First-principles data

β-N4Si3, complex formed by P on the Si site and C on the N site (PSi–CN), charge -1, spin 1/2, on the N site with 3 Si at a mean 1.74 Å, about Cs symmetry, nucleus: Si with 4 N at 1.71 to 1.75 Å, 2.91 Å from the atom with the most spin, mean of 2 alike
functional: r²SCAN on HSE06 geometries
remark: this charge is never the stable one; the isotropic part lacks core polarization
²⁹Si a_iso: -12.7 MHz
axial component b of the ²⁹Si hyperfine tensor (A∥ = a + 2b): -0.45 MHz

diamond cubic Si in Fd-3m, interstitial Hf, charge +1, spin 3/2, about Td symmetry, nucleus: Si with 4 Si at 2.34 to 2.36 Å, 4.54 Å from the atom with the most spin, mean of 12 alike
functional: hybrid DFT (HSE06)
remark: the isotropic part lacks core polarization
²⁹Si a_iso: -5.07 MHz
axial component b of the ²⁹Si hyperfine tensor (A∥ = a + 2b): -0.09 MHz

zinc-blende SiGe in F-43m, vacancy of Si next to interstitial H, an ordered alloy, charge 0, spin 1/2, about Cs symmetry, nucleus: Si with 4 Ge at 2.40 Å, 6.05 Å from the atom with the most spin
functional: DD-PBE0 on HSE06 geometries
remark: the isotropic part lacks core polarization
²⁹Si a_iso: -11.9 MHz
axial component b of the ²⁹Si hyperfine tensor (A∥ = a + 2b): -2.06 MHz

α-quartz O2Si in No. 154, complex formed by As on the Si site and Al on the Si site (AsSi–AlSi), charge -1, spin 1/2, about C1 symmetry, nucleus: Si with 4 O at 1.61 to 1.62 Å, 3.12 Å from the atom with the most spin
functional: PBEsol on HSE06 geometries
remark: this charge is never the stable one; the isotropic part lacks core polarization
²⁹Si a_iso: 0.84 MHz
axial component b of the ²⁹Si hyperfine tensor (A∥ = a + 2b): -1.63 MHz

4H-CSi, complex formed by a C monovacancy and P on the C site (VC–PC), 4H polytype, charge 0, spin 1/2, on the hexagonal site of C and the quasi-cubic site of C, about Cs symmetry, nucleus: Si with 3 C at 1.90 to 1.92 Å, with the most spin, mean of 2 alike
functional: DD-PBE0 on HSE06 geometries
remark: this charge is never the stable one; the isotropic part lacks core polarization
²⁹Si a_iso: -254 MHz
axial component b of the ²⁹Si hyperfine tensor (A∥ = a + 2b): -27.5 MHz

sinoite (N2OSi2), complex formed by H in an interstitial position and B on the Si site (H(i)–B(Si)), charge -1, spin 1/2, about C1 symmetry, nucleus: Si with 1 O at 1.63 Å and 3 N at 1.72 to 1.73 Å, 2.84 Å from the atom with the most spin
functional: r²SCAN on HSE06 geometries
remark: this charge is never the stable one; the isotropic part lacks core polarization
²⁹Si a_iso: -2.21 MHz
axial component b of the ²⁹Si hyperfine tensor (A∥ = a + 2b): -0.53 MHz